{"formula": "V_O–2H complex near the o-Hf0.5Zr0.5O2(100)/a-SiO2 interface", "case": "located 1.8 Å inside the orthorhombic Hf0.5Zr0.5O2 layer from interface 1", "xc": "HISS", "remark": "one site in one model; a metastable level in HSE06; the same calculation in HSE06 missed its lab check", "transition level above valence band of orthorhombic Hf0.5Zr0.5O2 (+1/0) [eV]": 2.33}
{"formula": "interstitial H near the interface of orthorhombic Hf0.5Zr0.5O2(100) on amorphous Al2O3", "case": "3.6 Å into the amorphous Al2O3 from interface 1, bonded to 1 O at charge +1, bonded to 2 Al at charge -1", "xc": "HISS", "remark": "one site in one model; a metastable level in HSE06; the same calculation in HSE06 missed its lab check", "transition level above valence band of orthorhombic Hf0.5Zr0.5O2 (0/-1) [eV]": 3.10}